{"compound": "Ce3AcTe2F8", "space_group": "P3m1", "method": "r2SCAN+U", "formation energy per atom [eV per atom]": -3.89}
{"compound": "RhIn6", "space_group": "Pmn2_1", "method": "PBEsol", "formation energy per atom [eV per atom]": -0.15}